compound & system & functional & remark & result \\
\hline
initially bare amorphous HfO2, after adsorbing 7.5 HCl per nm² & 1.20 nm² cell & r²SCAN+rVV10 & a rebuilt layer, which a real surface needn't reach; one patch of a glass that a learned potential made & mean Bader charge of lifted surface O bonded to 2 H from the added atoms, before modification -1.26 e; post-modification mean Bader charge, lifted surface O bonded to 2 added H -1.17 e \\
Si$_{0.5}$Ge$_{0.5}$(100)-(2×1), with one Cl on each dimer atom, after replacing 3.3 Cl per nm² by F & 1.23 nm² cell & r²SCAN+rVV10 & one random arrangement of the alloy & pre-modification mean Bader charge of surface Si that becomes bonded to 1 added F 0.94 e; mean QTAIM (Bader) atomic charge of surface Si in the modified surface, 1 added F attached 1.09 e; average bond length d$_{avg}$ of unbroken back bonds to Ge and Si (pre-modification, surface Si that bonds to 1 added F) 2.402 Å; avg. length of intact Si–Ge/Si–Si back bonds, after modification, surface Si with 1 added F 2.402 Å \\